- cubic zirconium molybdenum oxide Zr<sub>26</sub>MoO<sub>54</sub> [Fm-3m, cubic]: r2SCAN (remark: the magnetic order is undecided) maximum local magnetic moment 1.27 Bohr magnetons, magnetic polarization J 0.03 T
- orthorhombic In<sub>4</sub>CdSb<sub>4</sub>S [Imm2, orthorhombic]: r2SCAN+rVV10 calculated density 5.56 g/cm3, decomposition energy (negative if stable) 34 meV atom⁻¹, atomization energy per atom 2.90 eV per atom
- rhombohedral lutetium aluminum oxide Lu<sub>3</sub>AlO<sub>6</sub> [R-3, rhombohedral]: DD-r2SCANH with spin-orbit coupling theoretical band-gap energy 7.34 eV
- PbMg(BO3)2 [R-3], (10-14) surface: r2SCAN non-dissociative N<sub>2</sub> adsorption energy with the r2SCAN functional -0.26 eV